[DFT (r2SCAN)] NbVMn₄ (F4̄3m, No. 216): interband ε2 (0.5 eV) = 97, interband ε2 (0.75 eV) = 74, interband ε2 (1 eV) = 61, interband ε2 (1.25 eV) = 45, interband ε2 (1.5 eV) = 35, interband ε2 (2 eV) = 31
[DFT (r2SCAN)] ThFe₄P₂ (Pnnm, No. 58): calculated band gap with spin-orbit coupling = 0.00 eV
[DFT (r2SCAN)] MgNiSi₂ (Cmcm, No. 63): interband ε2 (0.5 eV) = 18, interband ε2 (0.75 eV) = 18, interband ε2 (1 eV) = 21, interband ε2 (1.25 eV) = 32, interband ε2 (1.5 eV) = 35, interband ε2 (2 eV) = 32
[DFT (r2SCAN)] PuOsB2 (Pnma): shear modulus = 135 GPa, Young's modulus = 336 GPa, Poisson ratio = 0.24, density = 15.1 g/cm³, hydrostatic bulk modulus = 218 GPa, universal anisotropy index = 0.12
[DFT (r2SCAN)] Sr₂MgAg₂ (P4/mbm, No. 127): interband ε2 (3 eV) = 4.1, interband ε2 (5 eV) = 2.1
[DFT (r2SCAN)] UCoP₂ (P4/nmm, No. 129): mean interband ε2 from 800 to 2500 nm = 34
[DFT (r2SCAN)] Y₂Pd₃AuAl₄ (P4̄m2, No. 115): colour CIELAB (L*) = 83, colour CIELAB (a*) = 3, colour CIELAB (b*) = 17, colour CIELAB (C*) = 18
[r²SCAN+rVV10] C₁₀H₁₈N₂O₅ (P2₁, No. 4): energy above hull = 104 meV/atom, cohesive energy = 4.54 eV/atom, density = 1.45 g/cm³
[DFT (r2SCAN)] CsCO2N5 (C2/c): electron density of states mass = 19 m_e, effective density of conduction states at 300 K = 2.1e+21 per cm³, distance to the next conduction band = 0.00 eV, hole density of states mass = 33 m_e, effective density of valence states at 300 K = 4.8e+21 per cm³, distance to the next valence band = 0.00 eV
[DFT (r2SCAN)] La₂In₂Ga (C2/m, No. 12): mean Bader basin volume (La) = 26.4 Å³, mean Bader basin volume (In) = 33.1 Å³, mean Bader basin volume (Ga) = 27.1 Å³
[r²SCAN+U] Li₃V₂F₈ (P2₁/c, No. 14): electrons per atom (filled shells, V 3d) = 3.1, band centre from the Fermi level (filled shells, V 3d) = -2.27 eV, electrons per atom (filled shells, F 2p) = 5.7, band centre from the Fermi level (filled shells, F 2p) = -6.25 eV
[DFT (r2SCAN)] ordered Hf₁.₅Zr₀.₅Au (P4mm, No. 99) (remark: metallic, and in good metals electrons carry most of the heat): bulk over shear modulus = 2.30, longitudinal sound speed = 3.98 km/s, transverse sound speed = 2.09 km/s, mean sound speed = 2.34 km/s, Debye temperature = 254 K, minimum lattice thermal conductivity = 0.61 W/(m K)
[DFT (r2SCAN)] Ca₆N₃I₂Cl (P3̄m1, No. 164): electron effective mass = 0.63 m_e
[hybrid DFT (HSE06)] Rh₂Pt (P3̄m1, No. 164): calculated band gap = 0.00 eV
[DFT (r2SCAN)] ordered Mg₂.₅Zn₀.₅Ga₂ (P4/mmm, No. 123): reflectance (450 nm) = 69 %, reflectance (550 nm) = 75 %, reflectance (633 nm) = 93 %, reflectance (650 nm) = 94 %
[r²SCAN+rVV10] Tl₄AgPu₃S₈ (R3̄m, No. 166): field gradient Vzz (Ag) = 1.43 ×10²¹ V/m², field gradient's asymmetry (Ag) = 0.00
[DFT (r2SCAN)] Ca₂Cu₃Ga₆ (P6̄2m, No. 189): formation energy = -0.35 eV/atom
[hybrid DFT (HSE06)] Y₂FeC (Immm, No. 71): calculated band gap = 0.00 eV
[DFT (r2SCAN)] FeNi₆Pd (P6̄m2, No. 187): plasma frequency = 5.79 eV, rms Fermi velocity = 3.38 ×10⁵ m/s, resistivity times mean free path = 7.25 ×10⁻¹⁶ Ω m², lowest plasma frequency = 5.65 eV, highest plasma frequency = 6.07 eV, resistivity times mean free path along best axis = 5.39 ×10⁻¹⁶ Ω m²
[DFT (r2SCAN)] Ba₂Cu₃AgAs₄ (P4̄m2, No. 115): states at the Fermi level per eV per atom of its element (Ba 5d) = 0.19, states at the Fermi level per eV per atom of its element (Cu 3d) = 0.25, states at the Fermi level per eV per atom of its element (Ag 4d) = 0.15, states at the Fermi level per eV per atom of its element (As 4s) = 0.025, states at the Fermi level per eV per atom of its element (As 4p) = 0.62
[r²SCAN+U] Rb₄PuO₅ (I4/m, No. 87): field gradient Vzz (Rb) = 8.17 ×10²¹ V/m², field gradient's asymmetry (Rb) = 0.89, quadrupole coupling size (Rb) = 26.4 MHz, highest NQR line (Rb) = 14.8 MHz
[r²SCAN+rVV10] LiHCl₂ (Cm, No. 8): mean Bader basin volume (Li) = 3.7 Å³, mean Bader basin volume (H) = 3.5 Å³, mean Bader basin volume (Cl) = 34.5 Å³
[DFT (r2SCAN)] Mn₂Ni₃Al (P3̄m1, No. 164): site moments (Al) = -0.04 μB
[DFT (r2SCAN)] Sr₂ScIrO₆ (C2/m, No. 12): mean Bader basin volume (Sr) = 16.0 Å³, mean Bader basin volume (Sc) = 8.0 Å³, mean Bader basin volume (Ir) = 10.9 Å³, mean Bader basin volume (O) = 12.7 Å³